According to MACE-MPA-0 (machine-learned potential), Heusler MnCo2Si ((110) plane strained biaxially by +4.5%) has a lowest optical phonon frequency at Γ (imaginary shown as negative) of 156.6 cm-1.
At the r2SCAN level, yttrium nickel telluride (Y2Ni2Te) (P-6m2, no. 187) ((0001) in-plane biaxial strain of +2%, no out-of-plane cell relaxation) shows a lowest optical phonon frequency at Γ (imaginary shown as negative) of 75.80 cm-1.
According to PET-OMat-S (machine-learned potential), GaAlNAs (P-4m2, no. 115) has a lowest optical phonon frequency at Γ (imaginary shown as negative) of 64.03 cm-1.
Experimentally, unstrained SiC (hexagonal (listed as wurtzite), P63mc) has a thermal conductivity of 4.9 W/(cm K). According to PBEsol, SiC (Imm2) (-1.6% biaxial strain in the (100) plane) has a lowest optical phonon frequency at Γ (imaginary shown as negative) of 232.1 cm-1, a lattice thermal conductivity at 300 K, averaged over x, y and z of 224.4 W/m·K and an average lattice thermal conductivity of the isotopically pure crystal at 300 K of 243.0 W/m·K.